We ran LDA on the cesium iridium sulfide CsIrS2 (space group R-3m) and found that its electron band mass is 0.36 m₀.